With HSE, we obtain for TiSiP2 (Pm, no. 6) an average volume per atom of 14.8 Å^3/atom. With B1WC, we obtain for AuGaTe2 (I-42d, no. 122) an average volume per atom of 29.1 Å^3/atom.